DFT results

* hexafluoroacetylacetone (enol) adsorbed on amorphous HfO2 with 6.7 F per nm², coverage 0.84 per nm², intact: r²SCAN+rVV10 (remark: one small patch, and a learned potential made the glass; the surface is metastable, as it has a lower form; a bond of the surface opens) shortest bond from adsorbate O to surface Hf 2.07 Å, shortest bond from adsorbate C to surface O 1.45 Å